First-principles data

According to PET-OMat-S (machine-learned potential), TaZr2 (Cmmm, No. 65) (remark: without LO-TO splitting) has a top optical phonon of 181 cm-1.